{"compound": "Cs2CdGeTe4", "space_group": "Pca21", "method": "r2SCAN+rVV10", "formation energy from the elements [eV atom⁻¹]": -0.7}
{"compound": "MgCd3Si4As8", "space_group": "P1, triclinic", "method": "HSEsol", "formation energy from the elements [eV atom⁻¹]": -0.2}
{"compound": "CoAl(BO3)2", "space_group": "P21/c, monoclinic", "method": "r²SCAN", "formation energy from the elements [eV atom⁻¹]": -2.4}
{"compound": "MoI3", "space_group": "Pmmn", "method": "r2SCAN+rVV10", "formation energy from the elements [eV atom⁻¹]": -0.4, "experimental value": "MoI3 (phase not stated): formation enthalpy = -113 kJ/mol, or -0.293 eV/atom"}